Simulation summary

Q: What does RPBE-D3//r²SCAN+rVV10 give for ZrCl4 adsorbed on amorphous SiO2 with 4.1 OH per nm² (coverage 0.69 per nm², intact) (remark: the same calculation in r2SCAN+rVV10 missed its lab check; distant slab atoms move, so it may depend on the cell's size; one small patch, and a learned potential made the glass; the surface is metastable, as it has a lower form)?
A: The binding energy to the surface (negative if bound) is -0.88 eV.

Task: estimate the r²SCAN+rVV10 result for CoCp(CO)2 adsorbed on amorphous Al2O3 with 7.2 F per nm² (coverage 0.90 × 10¹⁴ cm⁻², molecular state) (remark: not checked against measurements; one small patch, and a learned potential made the glass; the surface is metastable, as it has a lower form; a bond of the surface opens).
Answer: binding energy to the surface (negative if bound) -1.30 eV

Q: What does HSE06-D3//r²SCAN+rVV10 give for octafluorocyclobutane adsorbed on Si(100)-(2×1), with one H on each dimer atom (coverage 0.85 per nm², intact) (remark: not checked against measurements)?
A: The binding energy to the surface (negative if bound) is -0.23 eV.

Q: What does HSE06-D3//r²SCAN+rVV10 give for atomic N adsorbed on fluorinated monoclinic HfO2(001), with 7.6 bridging F per nm² (coverage of 0.95 nm⁻²) (remark: not checked against measurements; one of several forms of this termination; the surface is metastable, as it has a lower form; a bond of the surface opens)?
A: The binding energy to the surface (negative if bound) is -1.60 eV and the E_ads (vs. ½ N2) is 3.30 eV.